Simulation summary

Crystal, Case, Method, Remark, Result
polar orthorhombic (Pca21) ZrO2 with Lu on 12.5% of the cation sites and Ta on 12.5% of the cation sites, "0 GPa, one Zr24Lu4Ta4O64 quasirandom supercell, spatially uniform +P to −P switching, tetragonal pathway", GGA-PBEsol, not checked against measurements, "switching barrier 40.5 meV per formula unit; energy of the reversed state relative to the start, with the dopants left in place -0.8 meV per formula unit; spontaneous polarization (half the charge switched along c) 54.1 μC/cm²"
5-coordinated surface site of ScF3 (100), "reaction Sc* + 3 F* + 2 Ga(NMe2)3(g) → Sc vacancy + ScF(NMe2)2(g) + 2 GaF(NMe2)2(g) at a top Sc atom (originally bonded to 5 F), 1.62 nm² surface cell", RPBE//r2SCAN+rVV10, r2SCAN+rVV10 missed its lab check on which materials etch; the vacancy's form may be peculiar to r2SCAN+rVV10, overall reaction energy per atom removed 5.47 eV
Cl added to a threefold-coordinated C atom (bonded to three Si) near the interface of SiO2 with the polar surfaces of 4H-SiC, "0.9 Å deep in 4H-SiC, interface 2, C-face (000-1) 4H-SiC/SiO2", HISS, "one site in one model; the site was built around H, so may be tight; a lower structure may be missing; not checked against measurements", binding energy (positive if bound) relative to a free Cl atom (charge 0 before and after) 2.24 eV; binding energy (positive if bound) relative to a free Cl atom (Fermi level at the VBM of 4H-SiC) 2.24 eV; binding energy (positive if bound) relative to a free Cl atom (Fermi level at mid-gap of 4H-SiC) 2.24 eV; binding energy (positive if bound) relative to a free Cl atom (Fermi level at the CBM of 4H-SiC) 0.84 eV
"bare Si0.5Ge0.5(100), with buckled dimers (p(2×2))", "etch step Br2(g) → Br (on 1 Ge) + Br (on 1 Si) (Br2 breaking its Br-Br bond), 1.22 nm² surface cell", r2SCAN+rVV10, not checked against measurements; one random arrangement of the alloy, reaction energy (from the separated reactants to the product) -4.42 eV